crystal & space group & system & functional & remark & result \\
\hline
gas-phase reaction Mg(acac)2(NCMe) → Mg(acac)2 + MeCN & - & NCMe: acetonitrile, acac: acetylacetonato & a collision-limit estimate on PBE0-D3(BJ) & not checked against measurements; at the collision or kT/h limit & upper limit of log10 k∞ (k∞ in s⁻¹) at 200 °C 13.0 \\
Ga-Zn-O in the amorphous phase (Ga:Zn at. ratio 1:1) & - & O atom (bonded to 1 Ga and 3 Zn; 3.98 Å from the defect) at an O vacancy holding one H (charge +1; as H on metal; the missing O was bonded to 1 Ga and 3 Zn; nearest metals Zn at 1.7 Å, Zn at 1.8 Å, Zn at 2.6 Å, Ga at 3.2 Å and Ga at 3.2 Å) & LAK on r2SCAN geometries & such values missed their lab check; a learned potential made the glass; includes a lasting rearrangement of the glass & C_Q(¹⁷O) 2.14 MHz \\
beta-Ga$_{2}$O$_{3}$ & C2/m & $\mathrm{Bi_{Ga}}$, charge +2, on the Ga site with 6 O at 1.94 to 2.07 Å, atom: O with 2 Ga at 1.89 to 2.01 Å and 1 Bi at 2.07 Å, 2.1 Å from the defect & PBEsol ΔSCF on r2SCAN geometries & such values missed their lab check & oxygen 1s core-electron binding energy minus its value at the same site in the defect-free lattice 1.22 eV; O 1s binding energy minus its site-averaged value in the defect-free lattice 1.00 eV \\
Σ75 (7-51)[11-2] symmetric tilt grain boundary in fluorite NiSi2 & - & - & r2SCAN meta-GGA & not checked against measurements; a lower structure may exist; the cut leaves faces that lie above the crystal's plain ones; may depend on the cell's size & separation work 1.79 J/m^2 \\